[scalar-relativistic PBE0] Se + Pt system (two neutral atoms in free space), lowest electronic state found, head-on collision, by centre-of-mass energy (remark: not checked against measurements; lacks spin-orbit coupling, which matters here): distance of closest approach (at 1 eV) = 1.738 Å, distance of closest approach (at 3 eV) = 1.684 Å, distance of closest approach (at 10 eV) = 1.563 Å, distance of closest approach (at 30 eV) = 1.389 Å, distance of closest approach (at 100 eV) = 1.154 Å
[scalar-relativistic CCSD(T)] Zr + Ba system (two neutral atoms in free space), lowest electronic state found, head-on collision, by centre-of-mass energy (remark: not checked against measurements; less sure, as one determinant describes the pair poorly): distance of closest approach (at 1 eV) = 2.265 Å
[scalar-relativistic Hartree-Fock] Cd + Sb system (two neutral atoms in free space), lowest electronic state found, head-on collision, by centre-of-mass energy (remark: not checked against measurements): distance of closest approach (at 1000 eV) = 0.727 Å, distance of closest approach (at 3000 eV) = 0.525 Å
[scalar-relativistic MP2] K + Zn system (two neutral atoms in free space), lowest electronic state found, head-on collision, by centre-of-mass energy (remark: not checked against measurements): distance of closest approach (at 1000 eV) = 0.514 Å, distance of closest approach (at 3000 eV) = 0.3428 Å
[scalar-relativistic Hartree-Fock] an isolated pair of neutral Ag and Ba atoms, lowest electronic state found, head-on collision, by centre-of-mass energy (remark: not checked against measurements): distance of closest approach (at 1000 eV) = 0.732 Å, distance of closest approach (at 3000 eV) = 0.528 Å
[scalar-relativistic LDA] Cl + Pb system (two neutral atoms in free space), lowest electronic state found, head-on collision, by centre-of-mass energy (remark: not checked against measurements): distance of closest approach (at 300 eV) = 0.863 Å, distance of closest approach (at 1000 eV) = 0.623 Å, distance of closest approach (at 3000 eV) = 0.4348 Å
[scalar-relativistic r2SCAN] an isolated pair of neutral Kr and Ru atoms, lowest electronic state found, head-on collision, by centre-of-mass energy (remark: not checked against measurements): distance of closest approach (at 1 eV) = 2.297 Å, distance of closest approach (at 3 eV) = 1.973 Å, distance of closest approach (at 10 eV) = 1.688 Å, distance of closest approach (at 30 eV) = 1.423 Å, distance of closest approach (at 100 eV) = 1.142 Å, distance of closest approach (at 300 eV) = 0.901 Å
[scalar-relativistic ωB97M-V] Br + Te system (two neutral atoms in free space), lowest electronic state found, head-on collision, by centre-of-mass energy (remark: not checked against measurements): distance of closest approach (at 1 eV) = 1.974 Å, distance of closest approach (at 3 eV) = 1.890 Å, distance of closest approach (at 10 eV) = 1.717 Å, distance of closest approach (at 30 eV) = 1.492 Å, distance of closest approach (at 100 eV) = 1.195 Å, distance of closest approach (at 300 eV) = 0.930 Å